First-principles data

## α-cristobalite SiO2(101) with 4.9 Q³ silanols/nm², surface O atom (bonded to Si, and to Hf of the adsorbate; 0.4 Å below the adsorbate-free surface's top heavy atom) beside the adsorbed product of the step Hf-O-H* + Zr(NMe2)4 → Hf-O-Zr(NMe2)3* + HNMe2 (earlier: HfCl4 binds at O-H and loses Cl as HCl, then H2O replaces the grafted group's Cl with OH, releasing HCl (three times)), coverage 0.61 per nm²
r2SCAN+rVV10 results
remark: the product may have lower forms
d(O–Si): 1.61 Å
oxygen–hafnium bond distance to the adsorbate: 1.96 Å